Computed values

[rev-vdW-DF2] dissociation of adsorbed TaBr4 into TaBr3* and Br* on Si-terminated TaSi2(10-12): Ta-Br separation at the saddle point for the dissociating bond = 3.44 angstrom, absolute value of the transition-state imaginary frequency, frozen slab = 9 cm^-1, net Bader charge on the adsorbate in the activated complex = -1.02 e, zero-point vibrational energy correction to the forward reaction barrier = 0.00 eV
[rev-vdW-DF2] TaBr5* + Al* -> TaBr4* + AlBr* step on the Al-terminated Al3Ta(110) slab (remark: the saddle has no imaginary mode on a rigid slab; a lower path, on which other bonds change too, may exist; further bonds break past the saddle): Ta-Br separation at the saddle point for the dissociating bond = 2.92 angstrom, dTS(Br-Al), forming bond = 2.52 angstrom, net Bader charge on the adsorbate in the activated complex = -1.85 e, zero-point vibrational energy correction to the forward reaction barrier = 0.00 eV
[rev-vdW-DF2] splitting of surface-bound Ta(HBr)(NH)Br into surface-bound Ta(NH)Br and HBr on the nitrogen-terminated (10-11) face of the epsilon phase of TaN (remark: the saddle is mainly another motion than the bond's breaking; further bonds break past the saddle): Ta-Br separation at the saddle point for the dissociating bond = 3.55 angstrom, absolute value of the transition-state imaginary frequency, frozen slab = 67 cm^-1, net Bader charge on the adsorbate in the activated complex = -0.13 e, zero-point vibrational energy correction to the forward reaction barrier = -0.01 eV